First-principles data

ωB97M-V//r2SCAN+rVV10 run on EtOH adsorbed on bare Si(100), with buckled dimers (p(2×2)), molecularly adsorbed at 0.85 per nm² (remark: the same calculation in r2SCAN+rVV10 missed its lab check) finished: adsorption energy (negative if bound) = -1.44 eV
r2SCAN+rVV10 run on F2 adsorbed at the bare (101) facet of anatase-phase TiO2, molecularly adsorbed at 0.86 per nm² (remark: not checked against measurements; at best metastable, as a reacted form is lower in r2SCAN+rVV10) finished: adsorption energy (negative if bound) = -0.30 eV
rev-vdW-DF2 run on NF3 adsorbed on Mo(110), with half a layer of O in threefold hollows (2×1), coverage 0.89 per nm², intact (remark: not checked against measurements; at best metastable, as a reacted form is lower in r2SCAN+rVV10) finished: adsorption energy (negative if bound) = -0.20 eV
r2SCAN+rVV10 run on WCl5/TiN(100), clean surface, molecularly adsorbed at 0.86 per nm² (remark: this method missed its lab check) finished: adsorption energy (negative if bound) = -5.82 eV
RPBE-D3//r2SCAN+rVV10 run on Hf(MeCp)2Me(OMe) adsorbed on amorphous Si3N4 with 4.3 NH2 and 4.3 NH per nm², coverage 0.43 per nm², intact (remark: not checked against measurements; one small patch, and a learned potential made the glass; the surface is metastable, as it has a lower form) finished: adsorption energy (negative if bound) = -1.03 eV
RPBE//rev-vdW-DF2 run on AlH2(acac) adsorbed on the Al/Ni-terminated (110) surface of NiAl, acac: acetylacetonate (remark: the same calculation in rev-vdW-DF2 missed its lab check) finished: adsorption energy (negative if bound) = -1.05 eV, formation energy (against Al(s), CH4(g), H2O(g) and H2(g)) = 4.13 eV
r2SCAN+rVV10 run on CO2/H:4H-SiC(0001), with each top-layer Si bonded to a single H, molecularly adsorbed at 1.02 per nm² (remark: not checked against measurements) finished: adsorption energy (negative if bound) = -0.13 eV
RPBE//rev-vdW-DF2 run on O2(ad) on an Ir(111) slab preloaded with 1.2 C5H4Et groups per nm², periodic surface cell of 1.61 square nanometres (remark: the same calculation in rev-vdW-DF2 missed its lab check on clean surfaces) finished: adsorption energy (negative if bound) = -0.92 eV